DFT results

rs-ZnO with 4.17 cation% Na and 4.17 cation% In, 0 GPa, Zn₄₄Na₂In₂O₄₈ quasirandom supercell, single configuration | DFT-LDA (remark: the same calculation in r2SCAN+rVV10 missed its lab check) | energy above the wurtzite phase 165.6 meV per formula unit
Cl* on Si-precovered, Co/Si-terminated CoSi(100) (13.7 Si*/nm²), surface cell area 1.17 nm² | rev-vdW-DF2 (remark: this method missed its lab check on clean surfaces) | E_ads (negative if bound) -3.72 eV | shift in adsorption energy vs. the clean surface (positive if weaker) -0.27 eV
atomic O adsorbed on Ru(10-15) precovered with 0.6 cymene per nm², 1.69 nm² cell, cymene: p-cymene | rev-vdW-DF2 (remark: the search may have missed a lower arrangement of the layer) | sum of net atomic Bader charges over the adsorbate -0.83 e | work function shift upon adsorption 0.18 eV | wavenumber of the stiffest harmonic adsorbate mode 545 cm-1
ZrSiO4 (I41/amd), Ba on Si's site, in the growth that favours it most, with chemical potentials relative to the elements of -5.82 eV for Ba and -7.11 eV for Si | r²SCAN with HSE06 band edges + a polaron self-interaction correction (remark: not converged with the cell's size; not checked against measurements) | E_form at the VBM (q = -1) 11.02 eV
the gas-phase dissociative electron attachment e⁻ + SbCl2(NEt2) → SbCl(NEt2)⁻ + Cl | B2GP-PLYP-D3(BJ)//ωB97X-D3(BJ) (remark: not checked against measurements) | 0 K thermochemical limit for the reaction 1.98 eV
indium gallium oxide (amorphous, 1 In per 1 Ga), Ga atom (with a share of the trapped electrons; neighbours O at 1.89, 1.92 and 1.94 Å; nearest metal In at 2.60 Å; 1.66 Å from the defect) at an O vacancy with one H 2.1 Å away (charge -1; as H on metal; the missing O was bonded to 3 Ga; the metals nearest to the vacant site are Ga at 1.7 Å, In at 1.7 Å, Ga at 2.7 Å, Ga at 3.3 Å and Ga at 3.4 Å) | r2SCAN meta-GGA (remark: a learned potential made the glass; metals trap two of the electrons, and in HSE06 such forms are almost never as stable as charge +1; includes a lasting rearrangement of the glass) | additional s electron count in the atom's sphere compared with its defect-free value 0.11
the transition state of the gas-phase abstraction Ta(CH3)3Cl2 + CH3 → Ta(CH2)(CH3)2Cl2 + CH4, doublet path | ωB97X-D3(BJ) | imaginary frequency magnitude 1686 cm-1 | overall charge on the first reactant's atoms by Hirshfeld (stockholder) partitioning -0.02 e | total spin population on the atoms of the first reactant 0.46
corundum-type Ga₂O₃, silicon-for-oxygen substitution (Si(O)) | r²SCAN with HSE06 band edges (remark: an unsure finite-size correction; the host's gap may be too narrow) | (2+/4+) level's depth below the conduction band minimum 0.79 eV
indium zinc oxide (amorphous, 5 In per 1 Zn), O atom (bonded to 3 In; 3.87 Å from the defect) at interstitial H (charge -1; as H on metal; nearest metals In at 1.8 Å, In at 2.2 Å, In at 2.8 Å, In at 3.0 Å and In at 3.3 Å) | LAK on r²SCAN geometries (remark: such values missed their lab check; a learned potential made the glass; the structure isn't a minimum in HSE06; usually not the lowest form at this charge) | ¹⁷O C_Q 5.04 MHz
TiRu (Pm-3m), zirconium diffusing by the vacancy mechanism, initial configuration Zr on Ru site plus V(Ru), ground-state pair has Zr shifted to the Ti site | PBEsol on r²SCAN geometries (remark: not checked against measurements; a structure wasn't relaxed in its final electronic state; an upper bound; activation energies built on it missed their lab check) | Em (3D) 4.43 eV
RuSi (Pm-3m), Sc impurity, element-rich limits at μi = μi(pure element) or where a vacancy formation energy reaches zero, other compounds neglected | r2SCAN meta-GGA (remark: this method missed its lab check; may not be converged with the cell's size; this route is in doubt) | Ru-rich equilibrium activation enthalpy of diffusion via V_Ru, with its most stable site as the zero of energy 6.61 eV | equilibrium activation energy for diffusion by the Ru vacancy mechanism, relative to its most stable site (Si-rich limit) 5.80 eV
Mo/o-HfO₂/Mo stack in short circuit ((001)-oriented Pca2_1 film, (110)-oriented metal), 8-cation-layer film, bcc Mo coherently strained to the film, atomically sharp interfaces, monodomain, polarization referenced to cubic fluorite, top interface: −1/2 O and +1/2 N per outermost cation, polarization toward the top interface | r²SCAN+rVV10 (remark: not checked against measurements) | out-of-plane internal field E_int in the film (positive if parallel to the polarization) -1.7 MV/cm